{"compound": "H interstitial near the o-Hf0.5Zr0.5O2(100)/a-SiO2 interface", "system": "o-Hf0.5Zr0.5O2, d = 6.2 Å from interface 2, coordinated by 1 O for q = +1 and by 1 Hf + 1 Zr for q = -1", "method": "TASK", "remark": "one site in one model; a metastable level in HSE06; the H stays a proton, with its electrons on the stack's own atoms; the same calculation in HSE06 missed its lab check", "ε(0/-1) above the valence band of orthorhombic-phase Hf0.5Zr0.5O2 [eV]": 1.93}
{"compound": "oxygen-vacancy–hydrogen complex near the interface of o-Hf0.5Zr0.5O2(100) grown on a-Al2O3", "system": "0.0 Å into the a-Al2O3 from interface 1", "method": "hybrid DFT (HSE06)", "remark": "one site in one model; this method missed its lab check", "ε(+1/-1) above the valence band of orthorhombic-phase Hf0.5Zr0.5O2 [eV]": 5.08}